Calculated properties

crystal  symmetry  method  calculated density [g/cc]  energy relative to competing phases [meV atom⁻¹]  E$_{coh}$ [eV per atom]  total density of states (TDOS) at E$_{F}$ [per eV per atom]
NiSi$_{9}$  P6$_{3}$/mmc  r2SCAN  2.51  305  4.47  0.32
Zr$_{2}$VMo$_{5}$N$_{3}$  P4/mmm  r2SCAN  8.57  87  6.19  0.49